Computed values

When CrCo$_3$Ni (space group Cm, No. 8) is calculated with PET-OMat-S (machine-learned potential), the bulk modulus is 150 GPa.
When Y$_4$Se$_3$SCl$_4$ (space group Fmm2, No. 42) is calculated with rVV10, the shear modulus (Hill average) is 14.68 GPa, the Young's modulus (Hill average) is 37.97 GPa, the highest zone-centre vibration of the computed cell is 270.7 cm⁻¹, the energy of mixing from YSCl and YSeCl in the Pmmn structure is 3.517 meV/atom and the Poisson's ratio (Hill average) is 0.293.
We ran DFT (LDA) on ordered Na$_{0.5}$K$_{0.5}$In$_{0.5}$Ga$_{0.5}$F$_3$ (space group F-43m, No. 216) and found that its mean electron mass is 0.65 m_e.
When SrRu$_2$O$_6$ (space group P-31m, No. 162) is calculated with DFT (PBEsol), the lowest optical phonon at the zone centre (negative if imaginary) is 105.0 cm⁻¹.
We ran PET-MAD-S 1.6 (machine-learned potential) on ordered Sr$_{0.5}$Ca$_{0.5}$La$_2$InN (space group I4/mmm, No. 139) and found that its shear modulus (Hill average) is 40.80 GPa, its Young's modulus (Hill average) is 101.2 GPa, its highest zone-centre vibration of the computed cell is 354.2 cm⁻¹, its Poisson's ratio (Hill average) is 0.240, its longitudinal speed of sound in a polycrystal is 4.497 km/s and its transverse speed of sound in a polycrystal is 2.629 km/s.
We ran DFT (r2SCAN) on ordered Sc$_{0.75}$In$_{0.25}$N (space group I4/mmm, No. 139) (at 6 GPa) and found that its calculated smallest direct gap is 1.082 eV.
When ZnHfN$_2$ (space group I4$_1$/amd, No. 141) is calculated with DFT (PBEsol) (remark: without LO-TO splitting), the top optical phonon is 574 cm-1.
When ordered Mg$_{0.25}$Zn$_{1.75}$Si (space group P-43m, No. 215) is calculated with BEEF-vdW, the calculated band gap is 0.00 eV.
We ran GW (G0W0 from PBEsol) on H$_2$CdO$_2$ (space group Cm, No. 8) (+2% equibiaxial strain in (001)) and found that its calculated smallest direct gap is 3.435 eV.
We ran DFT (PBEsol) on ordered In$_{0.2}$Al$_{0.8}$As$_{0.8}$Sb$_{0.2}$ (space group R3m, No. 160) and found that its mean electron mass is 0.07 m_e.
We ran BEEF-vdW on AgAuPbO$_2$ (space group C2/c, No. 15) and found that its hole mass (harmonic mean over directions) is 0.689 m_e.
We ran DFT (r2SCAN) on Rh$_2$CuNi$_3$ (space group Cmmm, No. 65) (remark: without LO-TO splitting) and found that its top optical phonon is 293 cm-1.
We ran hybrid DFT (HSE06) on Al$_3$PAs$_2$ (space group I-4m2, No. 119) and found that its calculated smallest direct gap is 2.538 eV.
When AgCu2 (space group Immm) is calculated with MACE-MPA-0 (machine-learned potential), the volume is 14.1 Å³/atom.
We ran DFT (r2SCAN) on TlMgYCl6 (space group P312) and found that its hole mass (harmonic mean over directions) is 0.834 m_e.
We ran EAM (force field) on Pd5Ni (space group P4/mmm) and found that its volume is 14.2 Å³/atom.
We ran DFT (r2SCAN) on CaAgRhH6 (space group F-43m) (-0.75% uniaxial strain along [001]) and found that its lowest optical phonon at the zone centre (negative if imaginary) is 57.25 cm⁻¹, its mean electronic relative permittivity is 5.101, its long-wavelength refractive index (mean over directions) is 2.258 and its birefringence (extraordinary less ordinary index) is -0.004.
When ordered RuRh$_2$In$_{2.5}$Ga$_{0.5}$ (space group I4mm, No. 107) (+3% uniaxial strain parallel to [110]) is calculated with SCAN+rVV10, the density of states within about 0.4 eV of the Fermi level is 0.394 states/eV per atom.
When Cu2NdGe2 (space group I4/mmm) is calculated with PBEsol+SOC, the calculated band gap is 0.00 eV.
We ran r²SCAN+D3(BJ)-ATM on LaBiAl$_2$O$_6$ (space group I4mm, No. 107) (remark: doubtful) and found that its hole mass (harmonic mean over directions) is 1.124 m_e.
We ran rVV10 on InBr$_2$Cl (space group P1, No. 1) and found that its volume is 30.0 Å³/atom.
We ran DFT (PBEsol) on Au$_2$AgCu (space group Cmmm, No. 65) and found that its density of states within about 0.2 eV of the Fermi level is 0.280 states/eV per atom, its mean Fermi velocity is 10.96 10⁵ m/s, its shear modulus (Hill average) is 39.27 GPa, its Young's modulus (Hill average) is 108.8 GPa, its Drude plasma energy (mean over directions) is 8.021 eV and its resistivity times mean free path, ρλ (mean over directions) is 9.380 10⁻¹⁶ Ω m².
We ran HISS on Fr$_2$MoOBr$_5$ (space group I4mm, No. 107) and found that its hole mass (harmonic mean over directions) is 1.298 m_e, its shear modulus (Hill average) is 4.70 GPa, its Young's modulus (Hill average) is 11.91 GPa, its elastic constant C11 is 13.87 GPa, its elastic constant C12 is 4.17 GPa and its elastic constant C13 is 6.53 GPa.
We ran DFT (PBEsol) on Al$_4$Pb (space group I4/m, No. 87) and found that its lowest optical phonon at the zone centre (negative if imaginary) is 94.28 cm⁻¹.
When Cd4Al3GaAs4O4 (space group P1) is calculated with DFT (r2SCAN) (remark: without LO-TO splitting), the top optical phonon is 680 cm-1.
When ZnO (space group P3m1, No. 156) (-2.4% equibiaxial strain in (0001)) is calculated with hybrid DFT (HSE06), the calculated band gap is 2.42 eV. When unstrained ZnO (phase not stated) is measured, the band gap is 3.35 eV (bulk literature value).
When VNi$_2$Ag (space group P4/mmm, No. 123) (in the VPd$_2$Ag lattice) is calculated with HISS, the calculated band gap is 0.00 eV.
We ran hybrid DFT (HSE06) on Sc4IrZn3 (space group P4/mmm) and found that its elastic constant C33 is 142.0 GPa, its elastic constant C44 is 78.03 GPa, its Poisson's ratio (Hill average) is 0.253, its longitudinal speed of sound in a polycrystal is 5.166 km/s, its transverse speed of sound in a polycrystal is 2.972 km/s and its elastic Debye temperature is 374.1 K.
When Li$_2$NbBiO$_6$ (space group R-3, No. 148) is calculated with DFT (PBEsol) (remark: without LO-TO splitting), the top optical phonon is 752 cm-1.
When Mo3Rh2Cu3 (space group P-4m2) is calculated with PET-OMat-S (machine-learned potential), the lowest optical phonon at the zone centre (negative if imaginary) is 98.47 cm⁻¹.
When SrMg$_2$PtPb (space group I4mm, No. 107) is calculated with MACE-MPA-0 (machine-learned potential) (remark: doubtful: it relaxed to a cell whose proportions differ from the given one's by over 8%), the energy of formation is -0.55 eV/atom.
When BaSr$_2$CoSi$_2$O$_8$ (space group P-3m1, No. 164) is calculated with CAM-B3LYP (remark: doubtful: the result may have an error that comes from the set-up or the analysis), the shear modulus (Hill average) is 63.20 GPa, the Young's modulus (Hill average) is 159.9 GPa, the elastic constant C11 is 177.0 GPa, the elastic constant C12 is 67.45 GPa, the elastic constant C13 is 63.63 GPa and the elastic constant C33 is 304.6 GPa.